* Sb2SiO5 in Cmc21: r2SCAN+D4 volume per atom 13.5 Å^3/atom
* tetragonal ZrWTe in P4/nmm, #129: r2SCAN+rVV10 formation energy per atom -0.36 eV/atom
* monoclinic FeTiO3 in Cc, #9: r2SCANh largest local moment 3.42 μB, J_s 0.00 T, ferromagnetic stabilization energy relative to the lowest competing magnetic order -29 meV per magnetic atom; vs expt.: FeTiO3 (ilmenite, R-3): ordered moment 4 μB (for Fe)
* merwinite (Ca3MgSi2O8): DFT-HSE06 theoretical E_g^dir 6.81 eV, ρ_calc 3.31 g/cm3, formation energy with respect to competing phases 36 meV per atom; vs expt.: density 3.33 g/cm³ (merwinite)
* CdI2-type TiCl2: r2SCAN+rVV10 formation energy per atom -1.86 eV/atom; vs expt.: formation enthalpy -1.775 eV/atom (298 K)
* tetragonal MnAl2Te4 in I-42m, #121: r2SCANh theoretical band-gap energy 2.20 eV
* monoclinic CuHg2AsSe4 in Cm, #8: r2SCAN+rVV10 ρ_calc 6.82 g/cm3, formation energy with respect to competing phases 73 meV per atom, atomization energy per atom 2.57 eV/atom
* cubic Cs2NaUCl6 in Fm-3m, #225: r2SCAN+rVV10 volume per atom 31.9 Å^3/atom
* TlMnO(OH)3 in P1: r2SCAN+U+rVV10 (remark: the magnetic order is undecided) largest local moment 2.62 μB, J_s 0.36 T, ferromagnetic stabilization energy relative to the lowest competing magnetic order -0.2 meV per magnetic atom
* orthorhombic Li4Se3S in Pmn2_1, #31: DFT-HSE06 theoretical E_g^dir 2.68 eV
* cubic TaOsGe in F-43m, #216: DFT-r2SCAN net magnetization 0.00 μB/atom
* CsSnF5 in P4/mmm: DFT-HSE06 theoretical E_g^dir 7.11 eV
* tetragonal Cu2ScInS4 in I-42m, #121: DFT-r2SCAN theoretical band-gap energy 1.26 eV
* monoclinic La2RuVO6 in P2_1/c, #14: r2SCAN+U formation energy per atom -2.88 eV/atom
* monoclinic Gd2Sc2OsCl4 in C2/c, #15: DFT-r2SCAN volume per atom 24.6 Å^3/atom
* monoclinic Sc2RuSi2 in C2/m, #12: DFT-PBE shear modulus 69 GPa, Young modulus 174 GPa